DFT results

| Crystal | System | Method | Remark | Bader charge of the attacked As [e] | Bader charge of the leaving Se [e] | Bader charge of the molecule's F [e] | Bader charge of the transferred H [e] |
|---|---|---|---|---|---|---|---|
| non-crystalline As₂Se₃ | reaction As-Se + HF → As-F + H-Se of one molecule with one As-Se bond, encounter complex before reaction at one typical 2.4 Å bond, first shell of attacked As: 3 Se, of departing Se: 2 As, angle at Se 106° | r²SCAN+rVV10 | a learned potential made the glass | 0.58 | -0.42 | -0.80 | 0.70 |